Computed values

We ran r2SCAN on SrGaAl (P-6m2) and found that its CIELAB lightness is 66, its CIE 1976 a* coordinate is 24, its colour coordinate b* is -2 and its chroma (C*ab) is 24.

When Dy2CoSi2 (C2/m) is calculated with r2SCAN, the average Bader volume per Dy atom is 17.2 Å3, the average Bader volume per Co atom is 15.6 Å3 and the average Bader volume per Si atom is 21.7 Å3.

When CsRbAl2I8 (R-3) is calculated with r²SCAN+rVV10, the electric field gradient Vzz at Cs is -2.91 ×10²¹ V/m², the (Vxx − Vyy)/Vzz at the Cs site is 0.00, the magnitude of CQ(Cs) is 0.242 MHz, the highest-frequency Cs NQR line is 0.052 MHz, the electric field gradient Vzz at Rb is -0.111 ×10²¹ V/m² and the (Vxx − Vyy)/Vzz at the Rb site is 0.00.

When Zr3Se4 (Cmmm) is calculated with r2SCAN, the K0 is 86 GPa.

When La5Ag2Zn (I4/mcm) is calculated with r2SCAN, the resistivity–mean free path product along the worst axis is 23.4 ×10⁻¹⁶ Ω m² and the spin polarization of the current is -1 %.

When MnAl2Se2S2 (C2) is calculated with r2SCAN, the electron effective mass at 16° from the c axis is 1.6 m_e, the b-axis electron effective mass is 2.2 m_e and the electron effective mass at 16° from the normal to the bc plane is 4.5 m_e.

When AlCr4S8 (F-43m) is calculated with r2SCAN, the interband imaginary permittivity ε″ at 0.5 eV is 4.8, the interband imaginary permittivity ε″ at 0.75 eV is 5.7, the interband imaginary permittivity ε″ at 1 eV is 2.4, the interband imaginary permittivity ε″ at 1.25 eV is 1.6, the interband imaginary permittivity ε″ at 1.5 eV is 1.9 and the interband imaginary permittivity ε″ at 2 eV is 4.4.

We ran r²SCAN+rVV10 on Ba2CdS2I2 (I4/mmm) and found that its Bader partial charge averaged over Ba sites is 1.51 e, its Bader partial charge averaged over Cd sites is 0.95 e, its Bader partial charge averaged over S sites is -1.23 e and its Bader partial charge averaged over I sites is -0.76 e.